First-principles data

At the HSE06-D3//r2SCAN+rVV10 level, H2O2 adsorbed at the bare (0001) face of α-Al2O3 (undissociated, 0.73 molecules/nm²) shows an adsorption energy (negative if bound) of -1.51 eV. According to RPBE-D3//r2SCAN+rVV10, MeOH adsorbed on GaN(0001), with OH on three in four of the top Ga atoms and H2O on the rest (undissociated, 0.95 molecules/nm²) (remark: not checked against measurements; the slab has an unscreened polarization field; the surface is metastable, as it has a lower form) has an adsorption energy (negative if bound) of -0.61 eV. At the RPBE//rev-vdW-DF2 level, AlClF2(ads) on Al3Ta(110) with Al termination (remark: the same calculation in rev-vdW-DF2 missed its lab check) shows an adsorption energy (negative if bound) of -1.75 eV and a formation energy (against Al(s), HCl(g), HF(g) and H2(g)) of -5.07 eV. At the RPBE-D3//r2SCAN+rVV10 level, AlMe2(OiPr) adsorbed on amorphous SiO2 with 4.1 Si-CH3 per nm² (undissociated, 0.69 molecules/nm²) (remark: not checked against measurements; one small patch, and a learned potential made the glass; counts from the monomer, though the vapour can be largely dimers) shows an adsorption energy (negative if bound) of -0.72 eV. At the rev-vdW-DF2//r2SCAN+rVV10 level, AlCl3 adsorbed on bare zinc-blende ZnS(110) (coverage 0.82 per nm², intact) (remark: the same calculation in r2SCAN+rVV10 missed its lab check; counts from the monomer, though the vapour can be largely dimers) shows an adsorption energy (negative if bound) of -1.78 eV. At the r2SCAN+rVV10 level, H2S on AlN(0001) with the top Al atoms 75% OH- and 25% H2O-covered (undissociated, 1.00 molecules/nm²) (remark: not checked against measurements; the slab has an unscreened polarization field; the surface is metastable, as it has a lower form) shows an adsorption energy (negative if bound) of -0.31 eV. According to optB88-vdW//rev-vdW-DF2, Al(C2H5)2Cl on Al/Rh-terminated RhAl(110) (remark: the same calculation in rev-vdW-DF2 missed its lab check) has an adsorption energy (negative if bound) of -1.77 eV and a formation energy (against Al(s), CH4(g), HCl(g) and H2(g)) of -0.27 eV. According to ωB97M-V//r2SCAN+rVV10, Cl on the bare amorphous HfO2 surface (adsorbate surface density 0.84 × 10¹⁸ m⁻²) (remark: not checked against measurements; one small patch, and a learned potential made the glass) has an adsorption energy (negative if bound) of -1.49 eV and an adsorption energy (against half a free Cl2 molecule) of -0.24 eV. At the RPA+rSE@PBEsol//r2SCAN+rVV10 level, EtSH adsorbed on β-Si3N4(0001) with 6.0 NH2 and 6.0 NH per nm² (coverage 0.67 per nm², intact) (remark: not checked against measurements) shows an adsorption energy (negative if bound) of -0.39 eV. According to HSE06-D3//r2SCAN+rVV10, NO on 1 ML CH3-capped Si(111) (one CH3 atop each top Si) (undissociated, 0.87 molecules/nm²) (remark: not checked against measurements; the gap nearly closes, so it's sensitive to the cell and method; at best metastable, as a reacted form is lower in r2SCAN+rVV10) has an adsorption energy (negative if bound) of -0.09 eV. At the vdW-DF2 level, aniline on the clean Ti(0001) surface (undissociated, 0.84 molecules/nm²) (remark: the same calculation in r2SCAN+rVV10 missed its lab check) shows an adsorption energy (negative if bound) of -1.91 eV. According to r2SCAN+rVV10//rev-vdW-DF2, Cl/MoSi2(112) (adatom, Si-terminated tetragonal substrate, preadsorbed Si at 4.8 nm⁻²) (A = 1.24 nm²) (remark: the same calculation in rev-vdW-DF2 missed its lab check on clean surfaces; an adsorbed state may be short-lived) has an adsorption energy (negative if bound) of -3.81 eV and a change in adsorption energy from the clean surface (positive if weaker) of 0.07 eV. According to rev-vdW-DF2, adsorbed SiH3Br on Mo(111) (remark: this method missed its lab check) has an adsorption energy (negative if bound) of -2.08 eV and a formation energy (against SiH4(g), HBr(g) and H2(g)) of -2.81 eV. At the rev-vdW-DF2 level, clean C54-TiSi2(001) with adsorbed SiF4 (undissociated, 0.64 molecules/nm²) (remark: not checked against measurements; the thin slab distorts; the surface is metastable, as it has a lower form; a bond of the surface opens) shows an adsorption energy (negative if bound) of -1.26 eV. At the rev-vdW-DF2 level, GeH4 adsorbed on Ru(0001), with a full layer of H in fcc hollows (coverage 0.99 per nm², intact) (remark: not checked against measurements) shows an adsorption energy (negative if bound) of -0.20 eV. According to ωB97M-V//r2SCAN+rVV10, SO2 on hydroxylated anatase TiO2(001) with 4.7 terminal OH per nm² (undissociated, 0.78 molecules/nm²) (remark: not checked against measurements; the real surface's reconstruction is left out) has an adsorption energy (negative if bound) of -0.51 eV.